DFT results

When a suspended 8-cation-layer-thick TiO₂ membrane cut parallel to the (112) plane of anatase (I41/amd) (bare surfaces) is calculated with one-shot HSE06 on r2SCAN+rVV10 orbitals and geometries (remark: this method missed its lab check; the k-mesh can miss a band edge), the ionisation energy (from the bulk band edge, mean of both faces) is 8.87 eV. We ran DFT (r2SCAN) on a Zn atom (bonded to 4 O; 3.56 Å from the defect) at an O vacancy holding two H (charge 0; as two H on metals; the missing O was bonded to 1 In and 2 Ga; nearest metals Ga at 2.0 Å, Ga at 2.0 Å, In at 2.4 Å, Zn at 2.9 Å and Zn at 3.0 Å) in am-InGaZnO₄ (remark: not checked against measurements; a learned potential made the glass; with the core hole its sign may differ) and found that its initial-state Zn 1s binding-energy shift (relative to its element's mean in the defect-free film) is 0.21 eV and its initial-state Zn 1s binding-energy shift (relative to the same atom without the defect) is 0.12 eV. When gaseous SbHCl (name: chlorohydridoantimony) is calculated with ωB97X-D3(BJ), the harmonic wavenumber (mode 1 of 3 in ascending order) is 384 cm-1, the harmonic wavenumber (mode 2 of 3 in ascending order) is 658 cm-1 and the harmonic wavenumber (mode 3 of 3 in ascending order) is 1994 cm-1. We ran r2SCAN+SOC on CaPtIn2 in Cmcm (r2SCAN structure, axes a < c < b) and found that its mean Fermi velocity is 7.11 ×10⁵ m/s.